{"compound": "RuPb2TaO6", "space_group": "Fm-3m", "system": "-1% (111) biaxial strain", "method": "PBE", "density of states N(E) averaged over approximately E_F ± 0.2 eV [states/eV per atom]": 0.331, "spin polarization around the Fermi energy [%]": -80.75, "maximum local spin moment [μB]": 0.758, "E_strain [meV per atom]": 1.794, "mean in-plane stress (negative in compression) [GPa]": -2.082}
{"compound": "Co3Ni4Cu3", "space_group": "P3m1", "method": "PBEsol", "density of states N(E) averaged over approximately E_F ± 0.2 eV [states/eV per atom]": 0.929, "spin polarization around the Fermi energy [%]": -56.24, "maximum local spin moment [μB]": 1.758}
{"compound": "MgZn3S4", "space_group": "Pm-3m", "system": "under 10 GPa", "method": "LDA", "remark": "doubtful", "density of states N(E) averaged over approximately E_F ± 0.2 eV [states/eV per atom]": 0.103}
{"compound": "Cu2MgSnS4", "space_group": "P-3m1", "method": "r2SCAN", "density of states N(E) averaged over approximately E_F ± 0.2 eV [states/eV per atom]": 0.613}